{"compound": "Ag2NiO2", "space_group": "C2/m", "system": "(11-2) surface, terminated by AgO over Ni", "method": "r2SCAN meta-GGA", "moment within spheres of topmost atoms (Ni) [μB]": 0.90}
{"compound": "Mn4OF6", "space_group": "P42/nmc", "system": "(201) surface, ending in 3 F over O, 3 F and 4 Mn", "method": "r²SCAN+U", "moment within spheres of topmost atoms (Mn) [μB]": 4.14}
{"compound": "melilite-type MnO7Si2Sr2", "system": "(110) surface, terminated by a half-occupied layer of Mn over 2 O", "method": "r²SCAN+U", "moment within spheres of topmost atoms (Mn) [μB]": 4.07}
{"compound": "CrO3Sc", "space_group": "Pnma", "system": "(100) surface, terminated by 2 O over ScO", "method": "r²SCAN+U", "moment within spheres of topmost atoms (Cr) [μB]": 2.27}
{"compound": "AgRhF6", "space_group": "P-1", "system": "(111) surface, ending in 0.5 F (out of AgRhF2) over half a plane of F, half a plane of AgRhF2, half a plane of F, 2 F, AgRhF1.5 (out of AgRhF2) and 2 F", "method": "r2SCAN meta-GGA", "moment within spheres of topmost atoms (Ag) [μB]": 0.22, "moment within spheres of topmost atoms (Rh) [μB]": 0.82}
{"compound": "CuFeO5P", "space_group": "Pnma", "system": "(001) surface, terminated by 2 O over Fe", "method": "r²SCAN+U", "moment within spheres of topmost atoms (Fe) [μB]": 3.72, "moment within spheres of topmost atoms (Cu) [μB]": 0.64}
{"compound": "Fe4ScTi", "space_group": "F-43m", "system": "(100) surface, terminated by a half-occupied layer of Sc over 2 Fe", "method": "r2SCAN meta-GGA", "moment within spheres of topmost atoms (Sc) [μB]": 0.57, "moment within spheres of topmost atoms (Fe) [μB]": 2.89, "moment within spheres of topmost atoms (Ti) [μB]": 1.43}
{"compound": "NbSnTi", "space_group": "Cmcm", "system": "(001) surface, terminated by NbSnTi over NbSnTi", "method": "r2SCAN meta-GGA", "moment within spheres of topmost atoms (Ti) [μB]": 0.86}
{"compound": "BaFe2O5Y", "space_group": "P4/mmm", "system": "(112) surface, terminated by Fe over 2 O", "method": "r²SCAN+U", "moment within spheres of topmost atoms (Fe) [μB]": 3.12}
{"compound": "C6H6Cl2FeN2S2", "space_group": "C2/c", "system": "(001) surface, ending in S over H", "method": "r²SCAN+rVV10", "moment within spheres of topmost atoms (Fe) [μB]": 3.43}
{"compound": "CrF6Sr", "space_group": "C2/m", "system": "(010) surface, terminated by 2 F over SrCrF2", "method": "r²SCAN+U", "moment within spheres of topmost atoms (Cr) [μB]": 1.60}
{"compound": "Ce2CrN3", "space_group": "Immm", "system": "(101) surface, terminated by Ce over N", "method": "r2SCAN meta-GGA", "moment within spheres of topmost atoms (Cr) [μB]": 2.28}